First-principles data

ScCuZnAl [F-43m], Mn_Sc, substitution level 1/8; SOGGA (remark: doubtful: it includes the strain energy of another functional's geometry); substitution energy: 1.9 eV
ordered Mg0.5Zn0.5Te [Pna21], (010)-oriented surface, thickness t = 17.7 Å; HSE06; surface energy: 0.3 J/m²
Ba2ZnNAs [P21/m], As_i^{×}, 30-atom supercell, elemental reference states; r²SCAN+D4 (remark: doubtful: it includes the strain energy of another functional's geometry); formation energy: 1.6 eV
Ti3Co2Al3 [P-62m], (10-10) surface, 11.6 Å film; WC; density of states within about 0.2 eV of the Fermi level: 0.792 states/eV per atom
Na2CrF4 [P21/c], (010) surface, 4.7 Å film; r²SCAN; electron affinity: 1.3 eV
AuAsTe [C2/m], (100)-oriented surface, thickness t = 11.8 Å; r²SCAN+rVV10 (remark: doubtful: it includes the strain energy of another functional's geometry); surface energy: 0.4 J/m²
Ti2NbCN2 [I4mm], (100)-oriented surface, thickness t = 7.6 Å; r²SCAN; surface energy: 3.1 J/m²
Ta5Ru6Ni [Immm], (001) surface, 6.4 Å film; PBEsol; surface energy: 2.9 J/m²
MgMnCr4Se8 [F-43m], neutral Cr vacancy, 28-atom cell; PBEsol; net spin moment of the cell: 28 μB; largest spin moment on one atom: 3.974 μB
Cu7Zn [Fm-3m], Zn_Cu^{×} (next to 10 Cu and 2 Zn), in the copper-rich limit, using a cell of 32 atoms; r²SCAN; formation energy: 0.1 eV
La2Ni2Ga [Cmmm], Va_La^{×}, 30-atom supercell; SOGGA; density of states within about 0.4 eV of the Fermi level: 0.784 states/eV per atom
HfZr3CN3 [P4mm], W_Zr (next to 6 N), substitution level 1/12; OFR2 (remark: doubtful: it includes the strain energy of another functional's geometry); substitution energy: 4.0 eV
Ti4NiAl7 [Immm], (001)-oriented surface, thickness t = 6.0 Å; r²SCAN; surface energy: 1.8 J/m²
TaSi [P213], (001) surface, 10.0 Å film; PBEsol; surface energy: 2.5 J/m²
Sc5TiAs6 [C2/m]; MACE-MPA-0 (machine-learned potential); bulk modulus: 86 GPa
V3Cr3W2 [R-3m]; mBEEF; density of states within about 0.4 eV of the Fermi level: 0.782 states/eV per atom